r²SCAN run on RhAl (Pm-3m), dissolved Zn, rich limits set by the pure elements or spontaneous vacancies, ignoring other compounds (remark: this method missed its lab check; this route is in doubt) finished: equilibrium activation energy of diffusion by Rh vacancies, from its most stable site (Rh-rich) = 9.13 eV, equilibrium activation energy of diffusion by Rh vacancies, from its most stable site (Al-rich) = 3.78 eV